{"formula": "beta-Si3N4", "sg": "P63/m", "case": "C on Si's site next to Hf on Si's site, charge 0, C1 but nearly Cs symmetry", "xc": "DFT-r2SCAN", "shortest C–N bond length at the defect [Å]": 1.347, "total spin magnetic moment [μB]": 0}
{"formula": "amorphous InGaZnO4 with an areal OH density of 6.9 groups/nm²", "case": "reaction O-ZrCl3* + H2O → O-ZrCl2(OH)* + HCl (co-reactant's ligand exchange; following O-H* + ZrCl4 → O-ZrCl3* + HCl; the grafted Zr is bonded to one O and one OH of the surface), in-plane supercell area 1.16 nm²", "xc": "rev-vdW-DF2//r2SCAN+rVV10", "remark": "r2SCAN+rVV10 missed its lab check on barriers; a higher saddle may lie on the way; one patch of a glass that a learned potential made; other bonds change too; the reference surface relaxed to a lower form", "activation energy from the adsorbed state [eV]": 1.05, "energy of the transition state above the separated reactants [eV]": 0.16, "Ea,rev (from adsorbed products) [eV]": 0.13, "energetic span of the reaction path, desorption included (largest rise from any state to a later one) [eV]": 1.27}
{"formula": "gas-phase DI channel e⁻ + PdOCl → 2e⁻ + PdCl⁺ + O", "xc": "ωB97M-V//ωB97X-D3(BJ)", "remark": "not checked against measurements; unsure, as CCSD(T) disagrees", "thermochemical threshold at 0 K [eV]": 12.00}
{"formula": "gaseous O3", "xc": "PBE0-D3(BJ)", "O-O distance [Å]": 1.26}
{"formula": "surface step CH2CHCCH2* + O* → CH2CCHCH* + OH* on the (111) face of rhodium", "xc": "harmonic transition-state theory on optB88-vdW//rev-vdW-DF2", "remark": "the same calculation in rev-vdW-DF2 missed its lab check on barriers", "log10(kf/s⁻¹) at 200 °C, per site at unit coverages": -1.9, "log10(kf/s⁻¹) at 300 °C, per site at unit coverages": 0.7, "log10(kf/s⁻¹) at 400 °C, per site at unit coverages": 2.6, "base-10 logarithm of the per-site reverse rate constant in s⁻¹ at 300 °C and unit coverages": 2.5}
{"formula": "gas-phase reaction Ga(iBu)Cl2 → GaCl2 + iBu", "xc": "a collision-limit estimate on CCSD(T)//PBE0-D3(BJ)", "remark": "not checked against measurements", "log10 of an upper bound on the high-pressure rate constant in s⁻¹ at 200 °C": -14.5, "log10 of an upper bound on the high-pressure rate constant in s⁻¹ at 300 °C": -8.4, "log10 of an upper bound on the high-pressure rate constant in s⁻¹ at 400 °C": -4.2}
{"formula": "reaction RuF5* + Si* → RuF4* + SiF* on Ru/Si-terminated CsCl-type RuSi(110)", "xc": "RPBE//rev-vdW-DF2", "remark": "the barrier may be too low, as DFT didn't follow the whole path", "activation energy relative to the separately adsorbed reactants [eV]": 1.11}
{"formula": "dissociation of adsorbed HI into adsorbed H and I on Si-terminated Mo3Si(110)", "xc": "r2SCAN+rVV10//rev-vdW-DF2", "remark": "not checked against measurements", "reaction energy with each species adsorbed separately [eV]": -1.04}
{"formula": "the third transition state in the aqueous cleavage of the Hf-O bond of Hf(OH)3-OZr(OH)3 (a cluster model of doped or mixed HfO2) by HF with H3O⁺", "case": "3 further explicit waters, etchant at 1 mol/L, its parts already together, a path on which the metal first binds the new group; at this point: Hf-O breaks", "xc": "B3LYP-D4/C-PCM", "distance between the central Hf and the leaving O [Å]": 3.223, "magnitude of the imaginary wavenumber [1/cm]": 78}
{"formula": "zinc-blende GaAs", "case": "chromium substitutional on gallium, total magnetization (μB): 2 for q = +1, 3 for q = 0", "experiment": "GaAs (F-43m): defect level above the valence band 0.4 eV (for Cr, donor, substitutional, absorption photoionization), defect level above the valence band 0.5 eV (for Cr, hole trap, donor-like, Cr3+/Cr4+ level of isolated Cr on Ga site, approximate, photocapacitance and DLTS)", "xc": "HISS", "remark": "may be a broken-symmetry spin state; this method missed its lab check", "trap level Et − Ev (+1/0) [eV]": 0.02, "trap depth Ec − Et (+1/0) [eV]": 1.70}
{"formula": "methylated amorphous SiO2 as a model for SiOCH, with 2.8 Si–CH3 nm⁻² and 1.4 OH nm⁻²", "case": "reaction Mo(PhEt)2 → Mo(PhEt)* + PhEt (Mo(PhEt)2 = bis(ethylbenzene)molybdenum), in-plane cell area 1.45 nm²", "xc": "optB88-vdW//r2SCAN+rVV10", "remark": "r2SCAN+rVV10 missed its lab check on barriers; a higher saddle may lie on the way; a lower path may exist; an approximate top, which may be no true saddle; one patch of a glass that a learned potential made; the saddle covers only part of the step; the saddle may be that of another motion; the slab may have a lower form", "activation barrier from the adsorbed state [eV]": 2.28, "saddle-point energy relative to the isolated reactants [eV]": 1.18}
{"formula": "the gas-phase oxidative addition RhCl(PF3)2 + H2O → RhH(OH)Cl(PF3)2", "xc": "PBE0-D3(BJ)//ωB97X-D3(BJ)", "remark": "the same calculation in ωB97M-V missed its lab check on activation energies", "enthalpy of activation at 298 K (singlet pathway, from separated reactants) [kJ mol⁻¹]": 65.0}